- bare monoclinic WO3 (001) slab, band of the W-O stretch of O bonded to Mo and W (mixed with the Mo-O stretch of O bonded to Mo and W; Mo-Cl stretch of Cl bonded to Mo; one mode per cell) at the reacting site after the step MoO2Cl2 → MoO2Cl* + Cl*, simulation cell of 1.1 nm²: GGA-PBEsol (remark: the product may have lower forms) mean length of the stretching bonds 1.932 Å
- indium zinc oxide (amorphous, 5 In per 1 Zn), In atom (bonded to 5 O at 2.05 to 2.20 Å), quenched, defect-free, sample ID 3: r²SCAN with semicore states (remark: such values missed their lab check, which had only other elements; a learned potential made the glass; the sign means little, as η is near 1) quadrupole coupling C_Q of ¹¹⁵In 166 MHz
- bare Rh(111), ordered monolayer of the phosphonic acid C11H25O3P (R-PO(OH)2 → RPO3H* + ½ H2, R = undecyl), 4.6 molecules per nm², 2 per cell: r²SCAN+rVV10 on rev-vdW-DF2 geometries (remark: this kind of calculation missed its lab check; such changes were mostly too negative) change in work function on coating -1.46 eV
- B-Nb2O5 in C2/c, Be on Nb's site: r2SCAN meta-GGA (remark: this charge state isn't settled) distance from the Be atom to its nearest neighbour, O (charge 0) 1.59 Å, displacement of the Be atom from the lattice site (charge 0) 0.90 Å, distance from the Be atom to its nearest neighbour, O (charge -3) 1.53 Å, displacement of the Be atom from the lattice site (charge -3) 0.91 Å
- alpha-Al2O3, Ca–Si defect pair (Ca_Al–Si_Al), charge -1, spin 1/2, about C1 symmetry, nucleus: O with 3 Al at 1.79 to 1.93 Å, 2.29 Å from the atom with the most spin: PBEsol on HSE06 geometries (remark: this charge is never the stable one) isotropic ¹⁷O hyperfine coupling a -121 MHz, axial ¹⁷O hyperfine coupling b (A∥ = a + 2b) -14.1 MHz, quadrupole coupling eQVzz/h of ¹⁷O 2.22 MHz, net spin on the atom (in its Voronoi cell) 0.105 electrons
- oxygen interstitial in low-density a-InGaZnO4 with a density of 5.53 g cm⁻³, at a site where it rests at charge 0 as a peroxide ion, with O bonded to Zn at 1.89 Å, In at 2.10 Å, and O bonded to Ga at 1.88 Å, Zn at 2.13 Å: HSE06 (relaxed in HSE06) (remark: a learned potential made the glass; not checked against measurements, and a related check on crystals missed; one site in one model) effective correlation energy U -0.18 eV
- gallium zinc oxide (amorphous, 2 Ga per 1 Zn), Zn atom (bonded to 4 O and 1 H; to 5 O without the defect; 1.82 Å from the defect) at an O vacancy holding two H (charge 0; as two H on metals; the missing O was bonded to 2 Ga and 1 Zn; nearest metals Ga at 1.7 Å, Ga at 1.9 Å, Zn at 2.0 Å, Zn at 3.0 Å and Ga at 3.1 Å): LAK on r²SCAN geometries (remark: such values missed their lab check; a learned potential made the glass) quadrupole coupling C_Q of ⁶⁷Zn 27.3 MHz
- ZrSiO4 in I41/amd, F on O's site next to N on O's site, charge -1, spin 1/2, about Cs symmetry, nucleus: O with 1 Si at 1.63 Å and 2 Zr at 2.18 to 2.32 Å, 2.32 Å from the atom with the most spin: PBEsol on HSE06 geometries (remark: this charge is never the stable one) isotropic ¹⁷O hyperfine coupling a 1.37 MHz, axial ¹⁷O hyperfine coupling b (A∥ = a + 2b) -0.47 MHz, quadrupole coupling eQVzz/h of ¹⁷O -2.82 MHz, net spin on the atom (in its Voronoi cell) 0.007 electrons
- anatase TiO2 in I41/amd, Fe on Ti's site, net spin 4 μB at charge +2 and 3 μB at charge +1: HISS (remark: the same atoms are lower as another defect; the spin is unsure; a lower electronic state was found; from an extrapolated curve; such barriers missed their lab check, and real ones can be far lower) classical capture barrier from the configuration-coordinate curves (electron capture at charge +2) 0.69 eV
- amorphous In-Ga-Zn oxide (In:Ga:Zn = 5:1:6), Zn atom (bonded to 4 O; 2.19 Å from the defect) at an O vacancy holding one H (charge +1; as H on metal; the missing O was bonded to 4 Zn; nearest metals Zn at 1.9 Å, Zn at 1.9 Å, Zn at 1.9 Å, Zn at 2.2 Å and Ga at 3.4 Å): HSE06 on r²SCAN geometries (remark: such values missed their lab check; a learned potential made the glass) quadrupole coupling C_Q of ⁶⁷Zn 34.5 MHz
- SrTiO3-based perovskite alloy with 6 Nd on the Sr sublattice and 6 Al on the Ti sublattice per 8 formula units, one quasi-random cell, stress-free, space group Amm2: r²SCAN+rVV10 (remark: not checked against measurements; 4f levels left out) share of O in the valence band edge 0.95, share of Ti in the conduction band edge 0.83, share of O in the conduction band edge 0.14
- beta-Si3N4 (0001) surface, 6.0 NH2/nm² + 6.0 NH/nm², reaction N-SiH2Cl* + NH3 + NH3 → N-SiH2(NH2)* + NH3·HCl (co-reactant's ligand exchange; following N-H* + SiH2Cl2 → N-SiH2Cl* + HCl; the grafted Si is bonded to one NH of the surface), surface supercell of 1.50 nm²: rev-vdW-DF2//r²SCAN+rVV10 (remark: r2SCAN+rVV10 missed its lab check on barriers) activation barrier (from the adsorbed state) 0.39 eV, transition-state energy (relative to the separated reactants) -0.20 eV, reverse barrier (from the adsorbed products) 0.31 eV
- (111) surface of iridium with 25% of its fcc hollows occupied by oxygen in a 2×2 superstructure, surface Ir atom (bonded to 9 Ir, and to Cl of the adsorbate; 1.2 Å below the adsorbate-free surface's top heavy atom; one of 3 alike) beside reacted SOCl2 (split into ClOS (on Ir and O) and Cl (on Ir)), adsorbed at an areal density of 0.98/nm²: r²SCAN on r²SCAN+rVV10 geometries (remark: other products may be lower) Bader charge of Ir (ground state) 0.09 e, Bader charge of Ir (with the core hole, counting its charge) -0.07 e, range of the initial-state Ir 4f7/2 shifts over the like atoms (highest less lowest) 0.30 eV
- diffusion of the interstitial H along the coincidence interface of Al-terminated θ-CuAl2(001) with TiN(001), near-coincidence 1:4 cell, rotated through 0°, TiN layer under 0.3% and 0.3% in-plane strain: r2SCAN meta-GGA (remark: this method missed its lab check; an idealized interface) migration barrier (along [010]) 1.12 eV, migration barrier (along [-100]) 1.12 eV, migration barrier in the easiest direction minus the bulk's 1.03 eV, migration barrier in the easiest direction minus the bulk's, plus the segregation energy 0.55 eV
- gas-phase reaction TaH2I3 + H2 → TaH3I2 + HI: transition-state theory with Eckart tunneling on PBE0-D3(BJ)//ωB97X-D3(BJ) (remark: the same calculation in ωB97M-V missed its lab check on rates) log10 of the rate constant in cm³ molecule⁻¹ s⁻¹ (100 °C, high-pressure limit) -30.4, log10 of the rate constant in cm³ molecule⁻¹ s⁻¹ (200 °C, high-pressure limit) -26.4, log10 of the rate constant in cm³ molecule⁻¹ s⁻¹ (300 °C, high-pressure limit) -23.7, log10 of the rate constant in cm³ molecule⁻¹ s⁻¹ (400 °C, high-pressure limit) -21.9
- C1 Mo2 in No. 60, O interstitial (O_i), another low-energy site, O with 4 Mo and 3 C neighbors, 1.54 Å from the nearest ideal Mo lattice position: r2SCAN meta-GGA (remark: rough, from a coarse k-mesh) relaxation volume 8.3 Å³
- aqueous cleavage of the Ge-O bond of GeF3-OSi(OH)3 (a cluster model of a silicate of Ge) by water, extra explicit H2O: 3, medium: pure water, mechanism: associative: r²SCAN-D4/SMD//B3LYP-D4 (remark: this method missed its lab check) Gibbs energy of the third intermediate relative to the separated reactants (adduct, 25 °C) -49.3 kJ/mol, Gibbs energy of the fourth intermediate relative to the separated reactants (adduct, 25 °C) -32.0 kJ/mol, Gibbs energy of the fifth transition state relative to the separated reactants (Ge-O breaks and H transfer, 25 °C) -23.8 kJ/mol, Gibbs energy of the product complex relative to the separated reactants (25 °C) -49.4 kJ/mol
- 4H-SiC, complex formed by substitutional Ga on the Si site and substitutional vanadium on the Si site, first defect on the hexagonal (h) and second on the cubic (k) Si site, net magnetic moment 1 μB when the charge is -1 and 2 μB when it is -2: DD-r²SCAN (remark: the pair isn't bound at some charges) mass-weighted displacement ΔQ between the charge states (-1/-2) 0.66 amu^½ Å, largest displacement of an atom between the charge states (-1/-2) 0.07 Å
- Ar at the Cu(111)/bcc Ta(110) coincidence interface, area per solute 0.78 nm², surface cell ratio 14:10, relative rotation 10.2°, residual Ta strain 3.1% / -2.7%: r2SCAN meta-GGA (remark: not checked against measurements; an idealized interface, with no sites tried inside the Ta; the conductor would break within itself first) free-surface segregation energy from a substitutional site in bulk Cu (negative if bound) (solute on the Cu fracture surface) -6.03 eV
- indium zinc oxide (amorphous, 1 In per 2 Zn), metal with a share of the trapped electrons at an O vacancy holding one H (charge -1; with two electrons trapped on metals): HSE06 ΔSCF on r²SCAN geometries (remark: not checked against measurements; a learned potential made the glass; most sites may ionize in a larger cell; some sites include a lasting rearrangement of the glass; most sites are probably less stable than at charge +1) scatter (1σ) of the core-level In 3d binding-energy shift (over 21 sites where that is In) 0.27 eV, scatter (1σ) of the core-level Zn 2p binding-energy shift (over 19 sites where that is Zn) 0.32 eV
- Al(CH3CH(CH2)CH3)2(acac) adsorbed on the Al/Ru-terminated RuAl(110) surface, acac: acetylacetonate: rev-vdW-DF2 shortest bond from adsorbate H to surface Ru 1.86 Å, shortest bond from adsorbate C to surface Ru 2.16 Å, shortest bond from adsorbate O to surface Al 1.91 Å, shortest bond from adsorbate C to surface Al 2.53 Å, longest Al-C bond length within the adsorbate 1.98 Å, longest C-C bond length within the adsorbate 1.55 Å
- Sc adsorbed on free-standing single-layer 2H-MoSe2: r²SCAN+rVV10 (remark: the same atoms are lower as another defect; not checked against measurements) formation energy when neutral (from hcp Sc) 2.14 eV
- indium gallium oxide (amorphous, 1 In per 2 Ga), Ga atom (bonded to 5 O; 3.73 Å from the defect) at interstitial H (charge +1; as a hydroxyl; nearest metals Ga at 2.4 Å, In at 2.6 Å, In at 2.7 Å, In at 2.9 Å and Ga at 3.1 Å): r2SCAN meta-GGA (remark: such values missed their lab check; a learned potential made the glass; the sign means little, as η is near 1) quadrupole coupling C_Q of ⁷¹Ga -15.7 MHz, field-gradient asymmetry η 0.92
- monolayer SnSiSeTe in the SnS structure (Si, Se above, Sn, Te below), coherent switching, fixed cell, transition state: r²SCAN+rVV10 (remark: not checked against measurements) Sn-Se distance (Sn with 5 neighbors) 2.61 Å, shortest Sn-Te distance (Sn with 5 neighbors) 3.04 Å, longest Sn-Te distance (Sn with 5 neighbors) 3.39 Å, Si-Te distance (Si with 4 neighbors) 2.60 Å, shortest Si-Se distance (Si with 4 neighbors) 2.73 Å, longest Si-Se distance (Si with 4 neighbors) 3.83 Å
- indium zinc oxide (amorphous, 2 In per 1 Zn), O atom (bonded to 1 In and 3 Zn; 3.44 Å from the defect) at an O vacancy (charge +2; the missing O was bonded to 4 In; nearest metals In at 2.4 Å, In at 2.5 Å, In at 2.5 Å, In at 2.7 Å and Zn at 3.5 Å): r2SCAN meta-GGA (remark: such values missed their lab check; a learned potential made the glass) quadrupole coupling C_Q of ¹⁷O 2.48 MHz, field-gradient asymmetry η 0.25
- indium gallium oxide (amorphous, 2 In per 1 Ga), O atom (bonded to 3 In; 3.92 Å from the defect) at an O vacancy holding one H (charge -1; as H on metal; the missing O was bonded to 2 In and 1 Ga; nearest metals Ga at 1.5 Å, In at 2.0 Å, In at 2.6 Å, In at 3.2 Å and Ga at 3.2 Å): LAK on r²SCAN geometries (remark: such values missed their lab check; a learned potential made the glass; it may ionize in a larger cell; metals trap two of the electrons, and in HSE06 such forms are almost never as stable as charge +1) quadrupole coupling C_Q of ¹⁷O 5.43 MHz
- the reaction Ru(C6H6)(chd)* → Ru(chd)* + C6H6* on Ru(10-15) precovered with 5.9 CO per nm², 1.69 nm² cell, chd: 1,3-cyclohexadiene: rev-vdW-DF2 (remark: this method missed its lab check on clean surfaces' barriers; the barrier may be too high, as the path starts above the reactants' lowest state; any barrier to entering the layer is left out) energy of the transition state relative to the gas-phase reactant -3.38 eV
- short-circuited Ir/o-Hf0.5Zr0.5O2/Ir heterostructure (polar Pca2_1 phase, all layers (111)-oriented), 6 cation planes thick, ordered alloy, fcc Ir strained to fit the film, abrupt single-domain model, polarization counted from cubic fluorite, with 1 O added for each outermost cation at its top interface, polarized away from the top interface, planes counted from the interface that the polarization points away from: r²SCAN+rVV10 (remark: not checked against measurements) density of states at the Fermi level in cation plane 1 0.0094 per eV per cation, density of states at the Fermi level in cation plane 2 0.00076 per eV per cation, density of states at the Fermi level in cation plane 3 5e-05 per eV per cation, density of states at the Fermi level in cation plane 4 0.00015 per eV per cation, density of states at the Fermi level in cation plane 5 0.0032 per eV per cation, density of states at the Fermi level in cation plane 6 0.054 per eV per cation
- As1 Ga1, N–O defect pair (N_As–O_As), charge 0, spin 1/2, about Cs symmetry, nucleus: Ga with 1 N at 2.03 Å and 3 As at 2.48 to 2.50 Å, 3.38 Å from the atom with the most spin: HSE06 hybrid DFT (remark: this charge is never the stable one; the isotropic part lacks core polarization) isotropic ⁶⁹Ga hyperfine coupling a 80.8 MHz, axial ⁶⁹Ga hyperfine coupling b (A∥ = a + 2b) 4.48 MHz
- hydrogen-free a-SiOC containing 9 at.% carbon (Si42C10O64 cell), reaction Si-C + CH3OH → Si-OCH3 + H-C of one molecule with one Si-C bond, at one 2.05 Å Si–C bond selected for a low transition-state energy, attacked Si coordinated by 2 O and 2 C, leaving C by 4 Si at 100°, 101° and 113° to that bond: r²SCAN+rVV10 (remark: the glass is a bond-switching model) calculated gap of the cell at Γ (before the molecule comes) 5.06 eV, calculated gap of the cell at Γ (with the molecule beside it, before it reacts) 4.23 eV, calculated gap of the cell at Γ (at the transition state) 4.05 eV, calculated gap of the cell at Γ (in the product) 4.83 eV
- 2H-MoS2 in P63/mmc, F on S's site next to interstitial H, 2H polytype, at the measured lattice, charge -1, Cs symmetry, local vibrational mode: the 2nd highest of 4: RPBE harmonic wavenumber 1106 cm-1
- amorphous oxide with a metal composition of In:Ga:Zn = 4:2:3, O atom (bonded to 2 In, 1 Ga and 1 Zn; 3.39 Å from the defect) at an O vacancy with one H 2.8 Å away (charge -1; as H on metal; the missing O was bonded to 3 In; the metals nearest to the vacant site are In at 1.9 Å, In at 2.0 Å, In at 2.5 Å, In at 3.1 Å and In at 3.2 Å): HSE06 on r²SCAN geometries (remark: such values missed their lab check; a learned potential made the glass; metals trap two of the electrons, and in HSE06 such forms are almost never as stable as charge +1; the sign means little, as η is near 1) quadrupole coupling C_Q of ¹⁷O 2.25 MHz